Simulation summary

* PbSnCl4 [P-1]: PBEsol lowest optical phonon at the zone centre (negative if imaginary) 38.66 cm⁻¹, mean electronic relative permittivity 4.656, long-wavelength refractive index (mean over directions) 2.158
* MgZrAuZn [F-43m], on the lattice of MgZrAuAg: PET-OMat-S (machine-learned potential) lowest optical phonon at the zone centre (negative if imaginary) 89.77 cm⁻¹
* Mg4Co2Fe [I4/mmm], at the lattice parameters of FeCo2Al4: MACE-MPA-0 (machine-learned potential) lowest optical phonon at the zone centre (negative if imaginary) -118.8 cm⁻¹
* RhFe2V [I4/mmm]: MACE-MPA-0 (machine-learned potential) lowest optical phonon at the zone centre (negative if imaginary) 133.2 cm⁻¹